DFT results

PtPd2Sr2 (space group Immm) by DFT (r2SCAN) → plasma frequency 2.89 eV, rms Fermi velocity 5.28 ×10⁵ m/s, resistivity times mean free path 33.0 ×10⁻¹⁶ Ω m², lowest plasma frequency 2.31 eV, highest plasma frequency 3.38 eV, resistivity times mean free path along best axis 24.4 ×10⁻¹⁶ Ω m²
SnNpBr6 (space group P-31c) by r2SCAN+U → electrons per atom (filled shells, Np 6d) 2.2, electrons per atom (filled shells, Np 5f) 3.8, band centre from the valence band top (filled shells, Np 5f) -1.86 eV, electrons per atom (filled shells, Sn 5s) 1.9, band centre from the valence band top (filled shells, Sn 5s) -5.14 eV, electrons per atom (filled shells, Sn 5p) 1.4
HfBiS3 (space group Pnma) by hybrid DFT (HSE06) → calculated band gap 0.00 eV
AlGaAu2Sr (space group P4/nmm) by DFT (r2SCAN) (remark: metallic, and in good metals electrons carry most of the heat) → bulk over shear modulus 3.26, longitudinal sound speed 3.50 km/s, transverse sound speed 1.63 km/s, mean sound speed 1.84 km/s, Debye temperature 198 K, minimum lattice thermal conductivity 0.49 W/(m K)
Sn2AgLa (space group Cmcm) by DFT (r2SCAN) → electrons per atom (filled shells, La 5d) 2.1, band centre from the Fermi level (filled shells, La 5d) -2.16 eV, electrons per atom (filled shells, La 4f) 0.1, band centre from the Fermi level (filled shells, La 4f) -1.49 eV, electrons per atom (filled shells, Ag 4d) 9.7, band centre from the Fermi level (filled shells, Ag 4d) -5.66 eV
C10H6Br2 (space group Pnma) by r2SCAN+rVV10 → hole mass (along b) 4.7 m_e, hole mass (along a) 4.9 m_e, hole mass (along c) 7.9 m_e
ReWNb3 (space group Cmcm) by DFT (r2SCAN) → nearest neighbours (Nb–Re) 2.76 Å, nearest neighbours (Nb–W) 2.76 Å
In2MgLa (space group Cmcm) by DFT (r2SCAN) → colour CIELAB (L*) 80, colour CIELAB (a*) 1, colour CIELAB (b*) -3, colour CIELAB (C*) 3